Calculations on V5As [Cmmm] with r2SCAN yield a V 3d electron count per atom (filled states) of 4.0, a centre of gravity of the occupied V 3d states with respect to the Fermi energy of -1.57 eV, an As 4s electron count per atom (filled states) of 1.5, a centre of gravity of the occupied As 4s states with respect to the Fermi energy of -12.64 eV, an As 4p electron count per atom (filled states) of 3.8 and a centre of gravity of the occupied As 4p states with respect to the Fermi energy of -4.92 eV.
With r2SCAN, we obtain for La2Zn7Al [P-4m2] a rigidity modulus of 39.5 GPa, a modulus of elasticity of 101 GPa, a Poisson ratio (ν) of 0.28, a density of 6.50 g/cc, a bulk modulus of elasticity of 76.6 GPa and a Ranganathan–Ostoja-Starzewski anisotropy index of 0.79.
With r2SCAN, we obtain for FeCo7 [Immm] a maximum ρλ over the transport axes of 8.20 ×10⁻¹⁶ Ω m² and a charge-current spin polarization Pj of 51 %.
Calculations on Pt2O2F3 [C2/c] with r2SCAN yield a mean net atomic charge of Pt from Bader analysis of 1.66 e, a mean net atomic charge of O from Bader analysis of -0.79 e and a mean net atomic charge of F from Bader analysis of -0.58 e.
Calculations on trichloroethane [P21/c] with r2SCAN+rVV10 yield an avg. Bader vol. (C) of 7.7 Å3, an avg. Bader vol. (H) of 5.7 Å3 and an avg. Bader vol. (Cl) of 28.8 Å3.
Calculations on AgMnH2Cl8 [C2/m] with r2SCAN+U+rVV10 yield an energy separation to the next valence band of the same spin of 0.00 eV.
Calculations on CoNi3Al4 [P4/mmm] with r2SCAN yield a N(EF) of 0.39 per eV per atom.
With r2SCAN+U shifted to the HSE06 gap, we obtain for LiMoO2 [C2/m] a direct absorption onset at α = 1 μm⁻¹ of 3.00 eV, a computed energy difference ΔE (absorption onset minus band gap) of 0.08 eV, a direct absorption onset at α = 10 μm⁻¹ of 3.32 eV, a direct contribution to the absorption coefficient at 589 nm of 0.00 per μm and a theoretical maximum power conversion efficiency of a 0.5 μm thick solar cell from direct absorption of 4.4 %.
Calculations on TaCl4F [I-4] with r2SCAN+rVV10 yield a formation energy per atom of -2.03 eV per atom.
Calculations on Hf3C2P [P63/mmc] with r2SCAN yield a formation energy per atom of -1.20 eV per atom.
With r2SCAN, we obtain for Ag7Al [P4/mmm] an Ag 4d electron count per atom (filled states) of 9.8, a centre of gravity of the occupied Ag 4d states with respect to the Fermi energy of -5.00 eV, an Al 3p electron count per atom (filled states) of 2.6 and a centre of gravity of the occupied Al 3p states with respect to the Fermi energy of -3.53 eV.
With r2SCAN, we obtain for Au2PdGa [Fmmm] a Pd–Ga nearest-neighbor distance of 2.51 angstrom and an Au–Ga nearest-neighbor distance of 2.63 angstrom.
With r2SCAN+U, we obtain for Ba2PbNpO6 [C2/m] a zz component of the Ba electric-field-gradient tensor in its principal axis system of -8.85 ×10²¹ V/m², a η of the EFG at Ba of 0.73, a Ba quadrupolar coupling constant CQ (absolute value) of 50.5 MHz, a highest zero-field quadrupole resonance frequency of the Ba nuclei of 27.4 MHz, a zz component of the Pb electric-field-gradient tensor in its principal axis system of -4.91 ×10²¹ V/m² and a η of the EFG at Pb of 0.21.
With r2SCAN, we obtain for Sr3Cu2Sn4 [C2/m] a bulk modulus B0 of 46 GPa.
With r2SCAN, we obtain for potassium indium double tungstate [P-3m1] a me* in the ab plane of 3.7 m0 and an electron effective mass along the c axis of 6.6 m0.
Calculations on Sc2Mg [Cmcm] with r2SCAN yield a Mg local moment of 0.05 μB.
Calculations on CaRhZn [Pnma] with r2SCAN yield a mean net atomic charge of Ca from Bader analysis of 1.35 e, a mean net atomic charge of Rh from Bader analysis of -1.22 e and a mean net atomic charge of Zn from Bader analysis of -0.12 e.
Calculations on BaMg2InGa [I4mm] with r2SCAN yield a maximum ρλ over the transport axes of 19.6 ×10⁻¹⁶ Ω m².
Calculations on Ba2Pd4AgBi3 [P-4m2] with r2SCAN+rVV10 yield an avg. Bader vol. (Ba) of 26.6 Å3, an avg. Bader vol. (Pd) of 23.0 Å3, an avg. Bader vol. (Ag) of 21.7 Å3 and an avg. Bader vol. (Bi) of 27.8 Å3.
With r2SCAN+rVV10, we obtain for Na4ZnP2 [R-3m] an electron effective mass of 0.25 m0.
With r2SCAN shifted to the HSE06 gap, we obtain for LiBaEuO3 [Cmcm] a refractive index along the a axis at 589 nm of 1.95, a refractive index n along [010] at λ = 589 nm of 1.87 and an index of refraction along c at a wavelength of 589 nm of 1.88.
Calculations on C10H10AgN3O5 [P-1] with r2SCAN+rVV10 yield an electron effective mass of 2.30 m0.
With r2SCAN+U+rVV10 shifted to the HSE06 gap, we obtain for Cs3SrCr2Cl9 [C2] a principal index of refraction at λ = 589 nm with vibration direction 33° from c of 1.80, a refractive index n along [010] at λ = 589 nm of 1.86 and a refractive index n at 31° from [100] (λ = 589 nm) of 1.88.
Calculations on CaCrNpO6 [C2/c] with r2SCAN yield a Nv at 300 K of 6.7e+19 cm^-3, an energy separation to the next valence band of the same spin of 0.02 eV and an energy offset to the valence-band maximum of the other spin channel of 1.02 eV.